An O atom (bonded to 2 In and 1 Ga; to 3 In and 1 Ga without the defect; 2.71 Å from the defect) at an O vacancy holding one H (charge -1; as H on metal; the missing O was bonded to 3 In and 1 Ga; nearest metals Ga at 1.9 Å, In at 2.6 Å, In at 2.7 Å, In at 3.1 Å and Ga at 3.2 Å) in amorphous InGaZnO4 of low density (5.53 g/cm³) was studied in DFT-r2SCAN (remark: such values missed their lab check; a learned potential made the glass; metals trap two of the electrons, and in HSE06 such forms are almost never as stable as charge +1; includes a lasting rearrangement of the glass), where its electric quadrupole coupling constant C_Q of the O-17 nucleus equals 5.42 MHz and its quadrupole asymmetry parameter η equals 0.03.